{"compound": "Te1 Zn1", "space_group": "F-43m", "measured": "band gap = 2.25 eV (zinc blende)", "method": "evGW0", "calculated E_gap [eV]": 2.52}
{"compound": "Ag1 F4 Tm1", "space_group": "P21/m", "method": "HSE06", "remark": "4f levels left out", "calculated E_gap [eV]": 4.54}
{"compound": "Bi2 Ge1 Te4", "space_group": "R-3m", "measured": "band gap = 0.2 eV (0 K)", "method": "HSE06", "calculated E_gap [eV]": 1.00}
{"compound": "Cu2 I6 In1 Na1", "space_group": "C2/m", "method": "HSE06", "calculated E_gap [eV]": 0.64}
{"compound": "Rh1 Sn4", "space_group": "P4/nbm", "method": "r2SCAN", "calculated E_gap [eV]": 0.00}
{"compound": "As1 Cd1 Rb1", "space_group": "P63/mmc", "method": "HSE06", "calculated E_gap [eV]": 0.48}
{"compound": "cubic Heusler Rh2CoSn", "method": "PBE", "calculated E_gap [eV]": 0.00}
{"compound": "Cs1 H1 O4 S1", "space_group": "P1", "method": "DD-r²SCANH with spin-orbit coupling", "calculated E_gap [eV]": 9.99}
{"compound": "C2 Ca1 O6 Pb1", "space_group": "R-3", "method": "HSE06", "calculated E_gap [eV]": 5.67}
{"compound": "K1 Pd2 Si1 Te4", "space_group": "I-42m", "method": "r2SCAN", "calculated E_gap [eV]": 0.00}
{"compound": "K1 Mn1 O4", "space_group": "Pnma", "method": "HSE06", "calculated E_gap [eV]": 3.32}
{"compound": "B1 Ge2 Li1 N4", "space_group": "Pc", "method": "r2SCAN", "calculated E_gap [eV]": 3.40}
{"compound": "Ca1 Ge1 Mn1", "space_group": "P4/nmm", "method": "r2SCAN", "calculated E_gap [eV]": 0.25}
{"compound": "Ba1 Li1 P7", "space_group": "P-1", "method": "HSE06", "calculated E_gap [eV]": 2.66}
{"compound": "CsTl4F5", "space_group": "I4", "method": "HSEsol", "calculated E_gap [eV]": 3.83}
{"compound": "H1 Lu1 O2", "space_group": "Pnma", "method": "HSE06", "calculated E_gap [eV]": 6.55}